DFT results

Q: What does r2SCAN molecular dynamics give for the recoil ejection of Mo from the surface of initially bare Mo(110), then modified (added S: 4.8 per nm²) (kick along the outward normal to the Mo atom, which has 10 Mo-Mo and 1 Mo-S bonds to the surface and lies 1.83 Å below the highest atom, 0.84 nm² cell at 0 K, one trajectory after a recoil of 7.765 eV)?
A: The maximum restoring force on the Mo atom is 2.94 eV/Å, the vertical rise Δz of Mo at maximum force is 0.56 Å, the polar angle of the outgoing velocity as the Mo comes free is 32 °, the E$_{kin}$,∥(Mo) on clearing the surface is 0.08 eV, the substrate kinetic energy as the molybdenum atom escapes from the surface is 0.43 eV and the displacement of the most displaced slab atom as the molybdenum atom clears the surface is 0.41 Å.